Simulation summary

Task: estimate the PET-OMAD-S (machine-learned potential) result for SrP2 (I4/mmm).
Answer: lowest optical phonon at the zone centre (negative if imaginary) 175.3 cm⁻¹

Q: What does DFT (LDA) give for ZnMg3Se4 (P3m1)?
A: The lowest optical phonon at the zone centre (negative if imaginary) is 35.84 cm⁻¹, the mean electronic relative permittivity is 5.375 and the long-wavelength refractive index (mean over directions) is 2.318.

Q: What does DFT (PBEsol) give for ZrBaO3 (I4/mcm) (ε = -1.5% along [001], all other strain components zero)?
A: The lowest optical phonon at the zone centre (negative if imaginary) is -58.50 cm⁻¹.

Q: What does DFT (r2SCAN) give for AlTi (P-6m2)?
A: The lowest optical phonon at the zone centre (negative if imaginary) is 198.3 cm⁻¹.

Task: estimate the DFT (PBEsol) result for fluorite-type LaH2.
Answer: lowest optical phonon at the zone centre (negative if imaginary) 838.9 cm⁻¹

Task: estimate the PBE+D3(BJ) result for Sn3S4Se2 (P-3m1).
Answer: lowest optical phonon at the zone centre (negative if imaginary) 23.05 cm⁻¹

Task: estimate the DFT (PBEsol) result for anatase TiO2.
Answer: lowest optical phonon at the zone centre (negative if imaginary) 139.3 cm⁻¹, mean electronic relative permittivity 6.716, long-wavelength refractive index (mean over directions) 2.591 and birefringence (extraordinary less ordinary index) -0.113
In experiments on it, the electronic permittivity is 6.25 (anatase, at 600 nm), the refractive index is 2.52 (anatase, mean index) and the size of the birefringence is 0.073 (anatase, at 589 nm).

Q: What does MACE-MPA-0 (machine-learned potential) give for NbRu2IrO8 (Imm2)?
A: The lowest optical phonon at the zone centre (negative if imaginary) is 83.16 cm⁻¹.

Q: What does DFT (PBE) give for InScN2 (R-3m)?
A: The lowest optical phonon at the zone centre (negative if imaginary) is 124.3 cm⁻¹ and the mean electronic relative permittivity is 9.251.

Q: What does DFT (PBE) give for PbMg (P4/mmm)?
A: The lowest optical phonon at the zone centre (negative if imaginary) is 135.3 cm⁻¹.

Task: estimate the GFN1-xTB (tight binding) result for B2NP (P3m1) (ε_biax = +2% in the (11-20) plane).
Answer: lowest optical phonon at the zone centre (negative if imaginary) 272.5 cm⁻¹

Q: What does PET-MAD-S 1.6 (machine-learned potential) give for W2TeO9 (Cmmm)?
A: The lowest optical phonon at the zone centre (negative if imaginary) is -248.7 cm⁻¹.

Task: estimate the MACE-MPA-0+D3(BJ) (machine-learned potential) result for MoWSe4 (Pmmn).
Answer: lowest optical phonon at the zone centre (negative if imaginary) 21.72 cm⁻¹

Q: What does DFT (PBEsol) give for quartz (SiO2) (P3221)?
A: The lowest optical phonon at the zone centre (negative if imaginary) is 121.6 cm⁻¹, the mean electronic relative permittivity is 2.481, the long-wavelength refractive index (mean over directions) is 1.575 and the birefringence (extraordinary less ordinary index) is 0.009.
Experimentally, it has an electronic permittivity of 2.4 (α-quartz), a refractive index of 1.553 (quartz, at 589.3 nm, 293 K) and a size of the birefringence of 0.009 (quartz, approximate value).

Task: estimate the PET-OMat-S (machine-learned potential) result for InCdGaO4 (R3m) (under 7.5 GPa pressure).
Answer: lowest optical phonon at the zone centre (negative if imaginary) 61.38 cm⁻¹

Task: estimate the SevenNet-l3i5 (machine-learned potential) result for NiCo3Fe4 (Pmm2).
Answer: lowest optical phonon at the zone centre (negative if imaginary) 95.14 cm⁻¹

Task: estimate the DFT (PBEsol) result for CdHgSTe (R3m) (at 0.5 GPa).
Answer: lowest optical phonon at the zone centre (negative if imaginary) 22.42 cm⁻¹

Q: What does SevenNet-l3i5 (machine-learned potential) give for Al2CuHgO4 (P-6m2)?
A: The lowest optical phonon at the zone centre (negative if imaginary) is 30.52 cm⁻¹.

Task: estimate the r²SCAN+SOC result for GaSc3N4 (Cmmm).
Answer: lowest optical phonon at the zone centre (negative if imaginary) 90.40 cm⁻¹

Task: estimate the DFT (PBEsol) result for V2GeO (Cmmm).
Answer: lowest optical phonon at the zone centre (negative if imaginary) -176.3 cm⁻¹

Q: What does DFT (PBE) give for naquite (FeSi) (ε = +2.4% along [001], all other strain components zero)?
A: The lowest optical phonon at the zone centre (negative if imaginary) is 198.3 cm⁻¹.

Q: What does PET-OMAD-S (machine-learned potential) give for Ca2HgH6 (I4/mmm)?
A: The lowest optical phonon at the zone centre (negative if imaginary) is -396.6 cm⁻¹.

Task: estimate the PET-MAD-S 1.6 (machine-learned potential) result for AgLi4F5 (R-3m).
Answer: lowest optical phonon at the zone centre (negative if imaginary) 56.79 cm⁻¹

Task: estimate the DFT (PBE) result for MoWN2 (P3m1).
Answer: lowest optical phonon at the zone centre (negative if imaginary) 93.31 cm⁻¹

Q: What does MACE-MPA-0 (machine-learned potential) give for CaZn3O4 (Amm2)?
A: The lowest optical phonon at the zone centre (negative if imaginary) is 50.87 cm⁻¹.

Task: estimate the DFT (PBE) result for ZnMg3O4 (Pm-3m).
Answer: lowest optical phonon at the zone centre (negative if imaginary) 178.7 cm⁻¹ and mean electronic relative permittivity 3.725

Task: estimate the DFT (PBE) result for HfZrBa2O6 (P4/mmm).
Answer: lowest optical phonon at the zone centre (negative if imaginary) 74.70 cm⁻¹, mean electronic relative permittivity 4.755, long-wavelength refractive index (mean over directions) 2.180 and birefringence (extraordinary less ordinary index) 0.001

Q: What does DFT (PBEsol) give for Al3ScC3 (P63/mmc) ([0001] axis strained uniaxially by -0.5%)?
A: The lowest optical phonon at the zone centre (negative if imaginary) is 67.15 cm⁻¹.

Q: What does MACE-MPA-0 (machine-learned potential) give for GaSbP2 (P-4m2) (under 1.5 GPa pressure)?
A: The lowest optical phonon at the zone centre (negative if imaginary) is 40.40 cm⁻¹.

Q: What does MACE-MPA-0 (machine-learned potential) give for Ga2Th (I41/amd) (ε_biax = -0.8% in the (001) plane)?
A: The lowest optical phonon at the zone centre (negative if imaginary) is 57.84 cm⁻¹.

Task: estimate the MACE-MPA-0 (machine-learned potential) result for CuAg2O3 (C2/c).
Answer: lowest optical phonon at the zone centre (negative if imaginary) 68.14 cm⁻¹

Q: What does DFT (LDA) give for Al2NP (P3m1) (-0.5% biaxial strain in the (0001) plane)?
A: The lowest optical phonon at the zone centre (negative if imaginary) is 151.3 cm⁻¹.